{"formula": "atomic C adlayer on Si-terminated C54-TiSi2(111)", "case": "1.36 nm² cell", "xc": "r2SCAN+rVV10//rev-vdW-DF2", "remark": "not checked against measurements; the surface itself rearranges; at best metastable in rev-vdW-DF2; lies above a mixture of thinner and denser layers in rev-vdW-DF2", "ΔE_f per adsorbate at 11.0 nm^-2 vs. CH4(g) and H2(g), mean [eV]": 2.24}
{"formula": "an adlayer of atomic C on Si-terminated NiSi2(111)", "case": "1.15 nm² cell", "xc": "RPBE//rev-vdW-DF2", "remark": "not checked against measurements; the surface itself rearranges; lies above a mixture of thinner and denser layers in rev-vdW-DF2; may be far too high, as forms that rebuild the surface were set aside", "ΔE_f per adsorbate at 5.2 nm^-2 vs. CH4(g) and H2(g), mean [eV]": 3.00}
{"formula": "adlayer of RuCp on Ru(10-11)", "case": "1.59 nm² cell", "xc": "rev-vdW-DF2", "remark": "not checked against measurements; a forced packing, past saturation", "average formation energy per adsorbed species at 5.0 per square nanometre, referred to solid ruthenium and the gases CH4 and H2 [eV]": 5.41}
{"formula": "an adlayer of N(CH3)2 on Si-terminated HfSi(210) (axes b < c < a)", "case": "1.07 nm² cell", "xc": "RPBE//rev-vdW-DF2", "remark": "not checked against measurements; the surface itself rearranges; a forced packing, past saturation", "coverage-dependent average formation energy per adsorbate, θ = 7.5 nm⁻², relative to CH4, NH3 and H2 in the gas phase [eV]": 4.09}
{"formula": "adsorbed layer of Mo atoms on Si-terminated tetragonal MoSi2(112)", "case": "1.24 nm² cell", "xc": "RPBE//rev-vdW-DF2", "remark": "not checked against measurements; at best metastable in rev-vdW-DF2; lies above a mixture of thinner and denser layers in rev-vdW-DF2; may be far too high, as forms that rebuild the surface were set aside", "mean formation energy per adsorbate under Mo-rich conditions (μ_Mo of the bulk solid) at 11.3 nm⁻² [eV]": 0.56}
{"formula": "an adlayer of SiF on Co/Si-terminated CoSi2(110)", "case": "1.21 nm² cell", "xc": "RPBE//rev-vdW-DF2", "remark": "not checked against measurements", "coverage-dependent average formation energy per adsorbate, θ = 0.8 nm⁻², relative to HF, SiH4 and H2 in the gas phase [eV]": -1.65, "coverage-dependent average formation energy per adsorbate, θ = 2.5 nm⁻², relative to HF, SiH4 and H2 in the gas phase [eV]": -1.52, "coverage-dependent average formation energy per adsorbate, θ = 4.9 nm⁻², relative to HF, SiH4 and H2 in the gas phase [eV]": -1.44, "coverage-dependent average formation energy per adsorbate, θ = 7.4 nm⁻², relative to HF, SiH4 and H2 in the gas phase [eV]": -1.43, "coverage-dependent average formation energy per adsorbate, θ = 9.9 nm⁻², relative to HF, SiH4 and H2 in the gas phase [eV]": -1.30, "coverage-dependent average formation energy per adsorbate, θ = 10.7 nm⁻², relative to HF, SiH4 and H2 in the gas phase [eV]": -1.16}
{"formula": "Cp/Rh(111)", "case": "1.57 nm² cell", "xc": "r2SCAN+rVV10//rev-vdW-DF2", "remark": "not checked against measurements; the slab's lower magnetic state isn't used", "ΔE_f per adsorbate at 0.6 nm^-2 vs. CH4(g) and H2(g), mean [eV]": 3.98, "ΔE_f per adsorbate at 1.3 nm^-2 vs. CH4(g) and H2(g), mean [eV]": 4.05, "ΔE_f per adsorbate at 1.9 nm^-2 vs. CH4(g) and H2(g), mean [eV]": 4.10, "ΔE_f per adsorbate at 2.5 nm^-2 vs. CH4(g) and H2(g), mean [eV]": 4.16, "ΔE_f per adsorbate at 3.2 nm^-2 vs. CH4(g) and H2(g), mean [eV]": 4.61}
{"formula": "Al3Sc(111) with a mixed Al/Sc surface termination, covered by an acac adlayer", "case": "1.16 nm² cell, acac: acetylacetonate", "xc": "optB88-vdW//rev-vdW-DF2", "remark": "not checked against measurements; the surface itself rearranges; at best metastable in rev-vdW-DF2; a forced packing, past saturation", "coverage-dependent average formation energy per adsorbate, θ = 4.3 nm⁻², relative to CH4, H2O and H2 in the gas phase [eV]": 3.58}